First-principles data

ordered ReS1.5Se0.5 [P3m1] by LDA => net magnetic moment 0.00 μB/atom